Calculated properties

When a Si–vacancy defect pair (Si_{N}–V_{N}) in β-trisilicon tetranitride (-3 charge state, spin-1/2, at N sites with 3 and 3 Si neighbors at average distances of 1.74 and 1.74 Å respectively, near-C1 symmetry) is calculated with PBEsol on HSE06 geometries, the combined contribution of all nitrogen atoms to the net spin magnetisation is 0.29 electrons and the combined contribution of all silicon atoms to the net spin magnetisation is 0.71 electrons.